Computed values

[r²SCAN-D4//PBE0-D3(BJ)] gas-phase reaction Al(OMe)3 + H2O → Al(OH)(OMe)2 + MeOH (remark: not checked against measurements): ΔH_rxn at 298 K = -2.8 kJ/mol
[hybrid DFT (HSE06)] Sb-doped wurtzite GaN with Sb on 4.17% of cation sites, stress-free, one quasi-random Ga46Sb2N48 cell (remark: not checked against measurements; functionals disagree widely): electromechanical coupling factor kt² = 0.3 %
[DFT (r2SCAN)] sapphire (Al2O3), vacancy-mediated Zn diffusion on the Al sublattice, path: the lowest for long-range travel along one line, charge -4 (remark: the pair may not be bound; a rival form or path lies close; not checked against measurements): migration volume (positive if pressure raises the barrier) = 4.3 Å³, strain derivative of the migration barrier for biaxial strain in the (001) plane (tensile positive) = -148 meV/%, lower limit over orientations of the slope of hopping barrier versus tensile strain, uniaxial loading along [100] = -153 meV/%, upper limit over orientations of the slope of hopping barrier versus tensile strain, uniaxial loading along [100] = 34 meV/%
[ωB97X-D3(BJ)] gaseous GeMe3I⁻, doublet, in loosely held pieces, anion of: iodotrimethylgermane: Hirshfeld charge q(Ge) = 0.23 e, Hirshfeld charge q(I) = -0.79 e, Hirshfeld spin density on Ge = 0.71, Hirshfeld spin density on I = 0.00
[HSE06-D3(BJ)//r²SCAN+rVV10] Cu2O(100) with 5.6 bridging OH/nm² (model of native copper oxide), reaction [C4H9S]* + MoCl5 → Cl* + [C4H9S]MoCl4 at a full inhibitor layer of butanethiol (bound by BuSH + OH* → C4H9S* + H2O; 5.6 per nm²), 1.43 nm² cell (remark: not checked against measurements; a higher saddle may lie on the way; a surface atom is drawn up, over an unknown barrier; from a constrained structure, not a true saddle; includes a rearrangement of the surface; its electronic state is in doubt; the top may be a constrained point on the way into the layer): transition-state energy relative to the separated reactants = 1.72 eV
[PBE0-D3(BJ)] gaseous SeHPh: central-atom-to-ligand Se-H distance = 1.464 Å, central-atom-to-ligand Se-C distance = 1.904 Å, partial charge on the central Se from IAO population analysis = 0.05 e, Bader partial charge on the Se centre = 0.25 e
[ωB97X-D3(BJ)] intermediate in the gas-phase ligand metathesis Nb(CH3)3Cl2 + BH3 → NbH(CH3)3Cl + BH2Cl, singlet, with both the old and the new bonds: B-Cl bond distance (bond that forms during the reaction) = 1.86 Å, B-Cl Mayer bond order (bond formed by the reaction) = 0.91
[PBEsol ΔSCF on r²SCAN geometries] ordered Hf0.5Zr0.5O2 (#7), substitutional Al impurity at the Hf site (Al_{Hf}), polar orthorhombic phase, Hf and Zr in alternate (001) planes, charge -1, atom: Hf with 7 O at 2.01 to 2.29 Å, 3.7 Å from the defect (remark: such values missed their lab check, which had only other elements; the frozen core may make Hf's shifts 10 to 20% too large): Hf 4f BE shift vs. pristine crystal = -0.36 eV
[hybrid DFT (HSE06)] interstitial O in amorphous InGaZnO4 (cooling rate of 3 × 10¹² K/s), at a site where it rests at charge 0 as a peroxide ion, with O bonded to Ga at 1.92 Å, In at 2.22 Å, and O bonded to Ga at 1.94 Å, In at 2.14 Å, Fermi level at the conduction band minimum, against ½O2 (remark: a learned potential made the glass; not checked against measurements, and a related check on crystals missed; a single hole may be bound too weakly; one site in one model): E_form, charge state -1 = 0.54 eV
[BEEF-vdW on rescaled rev-vdW-DF2 geometries] inward diffusion of C at the Si-terminated TaSi2(10-12) surface, 1.0 C atoms/nm², from its most stable site on the surface to that up to 2.15 Å deep (remark: not checked against measurements): overall barrier height excluding zero-point energy = 1.00 eV
[DFT (r2SCAN)] polar Pca2₁ phase of HfO2 with 3.12 cat.% Ba and compensating vacancies on 1.56% of O sites, (001) film at +2% biaxial strain, one quasi-random Hf31BaO63 cell, uniform polarization reversal with the polar and spacer layers swapping roles (remark: not checked against measurements): barrier height for polarization switching = 17.8 meV per formula unit, energy offset of the reversed-polarization state from the starting state, without dopant migration = 16.3 meV per formula unit, P_s along c (ΔP/2) = 38.4 μC/cm²
[DD-PBE0 on HSE06 geometries] monoclinic ZrO2 (#14), N interstitial (N_{i}), charge +2, spin 1/2, about C1 symmetry, nucleus: Zr with 7 O at 2.03 to 2.28 Å, 2.96 Å from the atom with the most spin (remark: the isotropic part lacks core polarization): ⁹¹Zr anisotropic hyperfine coupling constant b (A∥ = a + 2b) = -1.95 MHz